DD-r2SCANH with spin-orbit coupling run on CuMgInTe₃ (copper magnesium indium telluride) in Cm finished: computed band gap E_g = 1.38 eV